Calculated properties

Crystal & Case & Theory & Remark & Result \\
\hline
cyclo[C(O)CCH$_{2}$CHCHCHCHCH]* → cyclo[C(O)CCH$_{2}$CHCHCCHCH]* + H* on Rh(100) & - & r2SCAN+rVV10//rev-vdW-DF2 & the same calculation in rev-vdW-DF2 missed its lab check & activation energy from the adsorbed reactant 0.49 eV \\
ZnCl$_{2}$* dissociation to ZnCl* + Cl* on Zn/Ru(0001) with 15.7 Zn atoms/nm² & 1.02 nm² of surface per periodic cell & optB88-vdW//rev-vdW-DF2 & the same calculation in rev-vdW-DF2 missed its lab check on clean surfaces' barriers & activation energy from the adsorbed reactant 0.04 eV; reverse activation barrier from the separately adsorbed products 0.14 eV; E$_{TS}$ relative to the gas-phase reactant -0.95 eV \\
elimination of one N(CH$_{3}$)$_{2}$ ligand from surface-bound Mo((CH$_{3}$)$_{3}$CN)2(N(CH$_{3}$)$_{2}$)2, leaving Mo((CH$_{3}$)$_{3}$CN)2(N(CH$_{3}$)$_{2}$)* and N(CH$_{3}$)$_{2}$* on Mo(110) with a 11.4 Si/nm² precoverage & 1.75 nm² of surface per periodic cell & optB88-vdW//rev-vdW-DF2 & the same calculation in rev-vdW-DF2 missed its lab check on clean surfaces' barriers; the surface itself rearranges & activation energy from the adsorbed reactant 0.71 eV; E$_{TS}$ relative to the gas-phase reactant -1.92 eV; transition-state destabilization relative to the clean surface, both energies referenced to the gas (positive = less stable) 2.08 eV \\